We ran RPBE on a single Cu adatom at an A step (with a square microfacet), with Ti in every second site of its edge, of Cu(111) (remark: the same calculation in r2SCAN+rVV10 missed its lab check on barriers; the added element's arrangement is assumed) and found that its hopping barrier on the upper terrace is 0.047 eV, its hopping barrier along the step's foot is 0.327 eV, its barrier for descending the step by a hop, from its upper edge is 0.299 eV, its Ehrlich-Schwoebel barrier by a hop (descent saddle less terrace saddle) is 0.027 eV, its barrier for descending the step by exchange, from its upper edge is 0.114 eV and its Ehrlich-Schwoebel barrier by exchange (descent saddle less terrace saddle) is -0.158 eV.
We ran DFT (PBEsol) on a lone Ru adatom at an A step (square microfacet) of Ru(0001), with Ti at every third step-edge site (remark: the same calculation in r2SCAN+rVV10 missed its lab check on barriers; the adatom is metastable, as it's lower once it enters or rearranges the surface; the added element's arrangement is assumed) and found that its hopping barrier on the upper terrace is 0.758 eV, its hopping barrier along the step's foot is 1.280 eV, its barrier for descending the step by a hop, from its upper edge is 1.209 eV, its Ehrlich-Schwoebel barrier by a hop (descent saddle less terrace saddle) is 0.516 eV, its barrier for descending the step by exchange, from its upper edge is 0.284 eV and its Ehrlich-Schwoebel barrier by exchange (descent saddle less terrace saddle) is -0.409 eV.
When a single Ir adatom at a B step (with a triangular microfacet), with Cu in every second site of its edge, of Ir(111) is calculated with DFT (PBEsol) (remark: the same calculation in r2SCAN+rVV10 missed its lab check on barriers; the adatom is metastable, as it's lower once it enters or rearranges the surface; the added element's arrangement is assumed), the hopping barrier on the upper terrace is 0.447 eV, the hopping barrier along the step's foot is 0.695 eV, the barrier for descending the step by a hop, from its upper edge is 1.362 eV, the Ehrlich-Schwoebel barrier by a hop (descent saddle less terrace saddle) is 0.574 eV, the barrier for descending the step by exchange, from its upper edge is 0.590 eV and the Ehrlich-Schwoebel barrier by exchange (descent saddle less terrace saddle) is -0.199 eV.
We ran r²SCAN+rVV10 on a single Rh adatom at a B step (with a triangular microfacet), with Ru in every second site of its edge, of Rh(111) (remark: this method missed its lab check on barriers; the slab's magnetism may be an artefact; the added element's arrangement is assumed) and found that its hopping barrier on the upper terrace is 0.174 eV, its barrier for descending the step by exchange, from its upper edge is 0.143 eV and its Ehrlich-Schwoebel barrier by exchange (descent saddle less terrace saddle) is -0.091 eV.